First-principles data

Task: estimate the PBEsol ΔSCF on r2SCAN geometries result for a Ti atom (bonded to 5 N at 1.94 to 2.12 Å; 4.1 Å from the defect's centre; 0.3 Å into the electrode from the electrode's outer plane) at H on O's site (2.6 Å into the amorphous HfO2 from the electrode's outer plane) in a stack of amorphous HfO2 between TiN(001) electrodes with 5.2 more O per nm² (remark: atoms' shifts narrowly missed their lab check; one small model of the interface; the stack has a lower, rebuilt form; atoms move off their sites).
Answer: Ti 2p chemical shift relative to the same atom in the absence of the defect -0.53 eV, initial-state part of the defect-induced Ti 2p BE shift (same atom, with vs. without the defect) -0.05 eV and core-hole screening contribution to the Ti 2p shift with respect to the same atom in the absence of the defect -0.48 eV